Calculated properties

r2SCAN+rVV10 gives orthorhombic Ag1 Al1 As2 K2 in Ibam, #72 a V/N of 24.7 Å³ per atom. r2SCAN meta-GGA predicts that tetragonal Ga4 In1 Sc5 in P4/mmm, #123 has a spectral reflectance R(λ) at 450 nm of 55 %, a spectral reflectance R(λ) at 550 nm of 57 %, a spectral reflectance R(λ) at 633 nm of 58 % and a spectral reflectance R(λ) at 650 nm of 58 %. r2SCAN meta-GGA gives tetragonal La1 Ni1 Pd1 Sb1 Sn1 in P4/nmm, #129 a ⟨q_Bader⟩(La) of 1.57 e, a ⟨q_Bader⟩(Ni) of -0.34 e, a ⟨q_Bader⟩(Pd) of -0.99 e, a ⟨q_Bader⟩(Sn) of 0.19 e and a ⟨q_Bader⟩(Sb) of -0.43 e. r2SCAN+rVV10 gives monoclinic As2 Ba3 P2 Zn2 in C2/m, #12 a Ba 5d partial density of states at the Fermi level per eV per Ba atom of 0.090, a Zn 3d partial density of states at the Fermi level per eV per Zn atom of 0.002, an As 4s partial density of states at the Fermi level per eV per As atom of 0.014, an As 4p partial density of states at the Fermi level per eV per As atom of 0.21 and a P 3p partial density of states at the Fermi level per eV per P atom of 0.031.